Computed values

[ωB97M-V/SMD//B3LYP-D4] reaction of the F⁻ anion with the silicon nitride model compound SiF3-NHSiH3 to break the Si–N bond under aqueous conditions, with 2 extra explicit water molecules and 1 M etchant, via an associative route (remark: this method missed its lab check; ωB97M-V's Si-N barriers are far below those from measured etch rates): gas-phase electronic energy component of the Gibbs free energy of activation at 25 °C = 79.2 kJ/mol, continuum solvation term of the activation Gibbs energy ΔG‡ at 25 °C = -31.8 kJ/mol, ZPE correction to the activation free energy at 25 °C = -7.0 kJ/mol, thermal enthalpy term ΔH‡_therm of the Gibbs energy of activation at 25 °C = -8.2 kJ/mol, −TΔS‡ at 25 °C = 19.7 kJ/mol